DFT results

Pd3 Tl1 (Pm3̄m) / r²SCAN / net magnetic moment: 0.0 μB/atom
Mo1 W3 (Fm3̄m) / r²SCAN / net magnetic moment: 0.0 μB/atom
As2 Se1 Te2 (R3̄m) / vdW-DF3-opt2 / net magnetic moment: 0.0 μB/atom
tetratantalum hafnium pentacarbide (I4/m) / r²SCAN / net magnetic moment: 0.0 μB/atom
As1 Bi1 Co1 O5 (P1̄) / r2SCAN+rVV10 / net magnetic moment: 0.0 μB/atom
Cu1 Pt1 Zr4 (I422) / r²SCAN / net magnetic moment: 0.0 μB/atom
Ag2 Hg1 S4 Si1 (I4̄2m) / r²SCAN / net magnetic moment: 0.0 μB/atom
Bi1 O24 Pb7 Zr8 (P1) / B3LYP (remark: the magnetic order is undecided) / net magnetic moment: 0.0 μB/atom